DFT results

low-cristobalite SiO2(101) carrying 4.9 single (Q³) SiOH groups per 100 Å², reaction O-WF5* + Me2NNH2 → O-WF4(NHNMe2)* + HF (co-reactant's ligand exchange; following O-H* + WF6 → O-WF5* + HF; the grafted W is bonded to one O of the surface), 1.63 nm² cell by transition-state theory on rev-vdW-DF2//r2SCAN+rVV10 (remark: r2SCAN+rVV10 missed its lab check on barriers) -> log10 surface reaction rate constant (s⁻¹, from the adsorbed state, 100 °C) -1.3, log10 surface reaction rate constant (s⁻¹, from the adsorbed state, 200 °C) 1.2, log10 surface reaction rate constant (s⁻¹, from the adsorbed state, 300 °C) 2.8, log10 surface reaction rate constant (s⁻¹, from the adsorbed state, 400 °C) 3.9